{"formula": "aqueous [Cu(CN)₂(H₂O)₂]⁻ ion", "case": "roughly seesaw, singlet, ligand bound by 2 C; ligand, in any protonation state: cyanide", "xc": "B3LYP-D4/C-PCM with 12 explicit outer waters", "Cu–C(ligand) distance (mean) [angstrom]": 1.923, "mean Cu–O(H2O) bond length [angstrom]": 2.351, "number of hydrogen bonds donated to outer-sphere water molecules": 4, "number of hydrogen bonds accepted from outer-sphere water molecules": 6}